At the DFT-r2SCAN level, a (001) film of KHgSe (about 7 Å thick (on the ordered crystal's own axes), with Tl for the outermost K) shows an electron affinity χ of 3.7 eV.

According to DFT-PBEsol, a film, in (11-20) orientation, of ordered Ga0.25Al0.75P0.75As0.25 (approximately 10 Å thick, indexed in the ordered unit cell, with N on the outermost As sites) has an electron affinity χ of 3.8 eV.

At the HISS level, the (1 0 0) surface plane of AlMg2NaS4 [I-42m, tetragonal] (t_film = 12.0 Å) shows an electron affinity χ of 3.5 eV.

According to HSE12+SOC, a two-dimensional crystal of Pb4O2SBr2 [C2/m, monoclinic] (number of layers: 2) has an electron affinity χ of 3.6 eV.

According to TASK, the (100) surface of SrGaAlSe4 [P4/nbm] (11.5 Å film) has an electron affinity χ of 3.3 eV.

At the MS1 level, the (0 1 0) surface plane of ordered MgPbSe1.5Te0.5 [P1, triclinic] (t_film = 8.3 Å) shows an electron affinity χ of 3.3 eV.

At the DFT-HSE06 level, the (10-10) surface plane of Cd2ZnBe3Se3Te3 [P31m, trigonal] (t_film = 12.2 Å) shows an electron affinity χ of 3.3 eV.

At the DFT-HSE06 level, a film, in (001) orientation, of GeO2 (thickness ≈ 10 Å, Se substituted for the outermost O) shows an electron affinity χ of 4.2 eV.

At the DFT-r2SCAN level, the (1 0 0) surface plane of ordered Mg0.4Zn0.6S0.8Se0.2 [I-4m2, tetragonal] (t_film = 3.9 Å) shows an electron affinity χ of 3.1 eV.

According to DFT-HSE06, the (1 0 0) surface plane of MnCuCs2Cl6 [I4/mmm, tetragonal] (t_film = 7.2 Å) has an electron affinity χ of 5.6 eV.

At the SCAN level, the (1 0 0) surface plane of KHS [Cmcm, orthorhombic] (t_film = 9.3 Å) shows an electron affinity χ of 1.0 eV.

According to DFT-PBEsol, the (0 0 1) surface plane of InNaSi2O6 pyroxene (t_film = 5.1 Å) has an electron affinity χ of 4.7 eV.

At the DFT-PBEsol level, the (0 1 0) surface plane of BiSn2SbTe5 [Cm, monoclinic] (t_film = 6.2 Å) shows an electron affinity χ of 3.8 eV.

At the DFT-r2SCAN level, the (1 1 0) surface plane of ordered Hg0.5Zn0.5O [I-42d, tetragonal] (t_film = 3.5 Å) shows an electron affinity χ of 4.3 eV.

At the DFT-HSE06 level, the (10-10) surface of KIBr2 [R-3m] (9.1 Å film) shows an electron affinity χ of 3.9 eV.

At the DFT-PBEsol level, the (0 1 0) surface plane of Rh2O3(II)-type Ga2O3 (t_film = 5.0 Å) shows an electron affinity χ of 5.3 eV. As measured, Ga2O3 (C2/m) has an electron affinity of 4 eV.

According to rVV10, a sheet of MoReS4 [Cm] (2 layers) (remark: doubtful) has an electron affinity χ of 4.6 eV.

At the DFT-HSE06 level, the (0 0 1) surface plane of IrK2Br6 [C2/m, monoclinic] (t_film = 5.9 Å) (remark: doubtful) shows an electron affinity χ of 5.7 eV.

According to MS1, a sheet of AsP [P21/m] (1 layer) has an electron affinity χ of 3.8 eV.

According to DFT-HSE06, the (11-20) surface plane of InYSe3 [R3c, rhombohedral] (t_film = 3.5 Å) has an electron affinity χ of 3.6 eV.

At the DFT-HSE06 level, the (11-20) surface plane of ordered Mg0.4Cd0.6S0.6Se0.4 [R3m, rhombohedral] (t_film = 8.3 Å) shows an electron affinity χ of 3.7 eV.

At the DFT-HSE06 level, the (0 1 0) surface plane of ordered Cd0.5Zn0.5Se0.5Te0.5 [Cc, monoclinic] (t_film = 8.6 Å) shows an electron affinity χ of 3.6 eV.

At the SOGGA level, the (0 1 0) surface plane of GaAgTe2 [P21/c, monoclinic] (t_film = 12.2 Å) shows an electron affinity χ of 4.1 eV.

At the optB86b-vdW+U level, a sheet of SnZnSeTe [P63mc] (2 layers) (remark: doubtful) shows an electron affinity χ of 5.5 eV.